MACE-MPA-0 (machine-learned potential) predicts that a KMnSb(100) slab (space group P4/nmm, no. 129) (4.5 Å film) (remark: not the ground state) has a surface formation energy of 0.4 J/m^2. SevenNet-0 (machine-learned potential) predicts that a LaNiCuAl2(100) slab (space group P4/nmm, no. 129) (8.4 Å film) has a surface formation energy of 1.0 J/m^2. DFT-LDA gives the (100) surface of TiMo2Ga2 (space group P4/mbm) (6.7 Å film) (remark: doubtful: it includes the strain energy of another functional's geometry) a surface formation energy of 3.0 J/m^2. DFT-LDA predicts that an AuSn(100) slab (space group Pnma, no. 62) (13.0 Å film) (remark: doubtful: it includes the strain energy of another functional's geometry) has a surface formation energy of 0.9 J/m^2. MACE-MPA-0+D3(BJ) (machine-learned potential) gives a LaPtSbO6(11-20) slab (space group P312, no. 149) (5.3 Å film) a surface formation energy of 1.5 J/m^2. r2SCAN meta-GGA gives a ZrNi2Ge3(101) slab (space group I4/mmm, no. 139) (7.7 Å film) a surface formation energy of 1.6 J/m^2. DFT (PBEsol) predicts that a CoGaGe(100) slab (space group P4/nmm, no. 129) (5.9 Å film) has a surface formation energy of 1.4 J/m^2. DFT-LDA predicts that an ordered PbS0.2Te0.8(11-20) slab (space group R-3m, no. 166) (9.0 Å film) (remark: doubtful: it includes the strain energy of another functional's geometry) has a surface formation energy of 0.4 J/m^2. r2SCAN meta-GGA gives a V4Cr3(010) slab (space group Cm, no. 8) (5.8 Å film) a surface formation energy of 3.4 J/m^2. HSE06 hybrid DFT predicts that a Nb8Co(100) slab (space group I4/mmm, no. 139) (9.6 Å film) (remark: doubtful: it includes the strain energy of another functional's geometry) has a surface formation energy of 2.2 J/m^2. DFT (PBEsol) predicts that an Au2GeBi2(010) slab (space group P-1, no. 2) (18.0 Å film) has a surface formation energy of 0.6 J/m^2. DFT (PBEsol) predicts that the (110) surface of TaRuCoZn (space group F-43m) (4.2 Å film) has a surface formation energy of 2.5 J/m^2. r2SCAN+SOC predicts that a Mg3Y3PtSi2(10-10) slab (space group P-62m, no. 189) (12.4 Å film) has a surface formation energy of 1.4 J/m^2. rev-vdW-DF2 gives a Ba2PtGa(11-20) slab (space group R3m, no. 160) (6.7 Å film) (remark: doubtful: it includes the strain energy of another functional's geometry) a surface formation energy of 0.6 J/m^2. HSE12 predicts that a Sc2W2C3(001) slab (space group C2/m, no. 12) (5.2 Å film) (remark: doubtful: it includes the strain energy of another functional's geometry) has a surface formation energy of 2.5 J/m^2. PET-OMat-S (machine-learned potential) predicts that a NiAgIn2(010) slab (space group Imm2, no. 44) (10.8 Å film) (remark: doubtful: the cell's symmetry or starting geometry may have kept it from a lower structure) has a surface formation energy of 0.8 J/m^2.